Simulation summary

Within PET-MAD-S 1.6 (machine-learned potential), Zr₃NiO (Cmcm) (uniaxially strained by +1% along [100]) is found to have a V/N of 16.2 Å3/atom.
Within PBEsol, Pb₂SnTiO₆ (P4mm) (remark: without LO-TO splitting) is found to have a top zone-centre optical mode of 749 cm⁻¹.